First-principles data

Calculations on Fm-3m NaBr(100) grown on P63/mmc InSe(0001) with r²SCAN+rVV10 yield a work of separation of 0.181 J/m², a shortest distance across of 3.44 Å and an interface dipole of 0.0618 eV.
Calculations on Pbcn Mo2C(010) grown on F-43m BAs(110) with r²SCAN+rVV10 (remark: this method failed a lab check: work of separation) yield a work of separation of 3.53 J/m².
Calculations on Im-3m Fe(111) grown on Pnma SrZnO2(001) with r²SCAN+rVV10 (remark: this method failed a lab check: work of separation) yield a work of separation of 1.83 J/m².
With r²SCAN+rVV10, we obtain for P21 HfZrO4(001) [ferroelectric hafnia (100)] grown on Fm-3m BaSe(100) a work of separation of 0.882 J/m², a shortest distance across of 2.59 Å and an interface dipole of 1.82 eV.